[OFR2] Al2CS (space group I-42d) (remark: doubtful): reciprocal of the direction-averaged inverse hole effective mass = 0.503 m₀
[TASK] rubidium indium hydride Rb3InH6 (space group Fm-3m): reciprocal of the direction-averaged inverse hole effective mass = 1.761 m₀
[TM] Cd3ZnSTe3 (space group R3m): reciprocal of the direction-averaged inverse hole effective mass = 0.202 m₀
[mTASK] GeSbO2I (space group I4mm) (remark: doubtful): reciprocal of the direction-averaged inverse hole effective mass = 0.863 m₀
[DFT (r2SCAN)] SnAl4SiSe2 (space group I-4): reciprocal of the direction-averaged inverse hole effective mass = 0.493 m₀, frequency of the highest optical mode at Γ in the computed cell = 432.5 cm-1, ΔH_mix relative to Al2SiSe (I-42d) and Al2SnSe (I-42d) = 11.78 meV per atom
[DFT-PBEsol] Be2SiCN4 (space group I212121): reciprocal of the direction-averaged inverse hole effective mass = 1.366 m₀, G_Hill = 175.7 GPa, Hill-averaged Young's modulus = 430.5 GPa, frequency of the highest optical mode at Γ in the computed cell = 1023 cm-1, Voigt-Reuss-Hill Poisson ratio ν_VRH = 0.225, longitudinal wave velocity of the polycrystalline aggregate = 12.50 km/s
[DFT-PBEsol] Sr3Na3P2Sb (space group P-62m): reciprocal of the direction-averaged inverse hole effective mass = 0.353 m₀, G_Hill = 28.08 GPa, Hill-averaged Young's modulus = 67.22 GPa, elastic constant C11 = 68.98 GPa, elastic constant C12 = 16.70 GPa
[r2SCAN+rVV10] lithium sodium silver iodide LiNaAg2I4 (space group I-42m): reciprocal of the direction-averaged inverse hole effective mass = 0.725 m₀, ΔH_mix relative to LiAg3I4 (I-42m) and LiNa3I4 (I-42m) = 5.237 meV per atom